DFT results

Calculations on an O atom (bonded to 2 In and 1 Zn at 1.89 to 2.12 Å) in a-InGaZnO4 (pristine, quenched model 6) with r²SCAN with semicore states (remark: such values missed their lab check; a learned potential made the glass) yield a ¹⁷O quadrupole coupling constant (C_Q) of -3.99 MHz.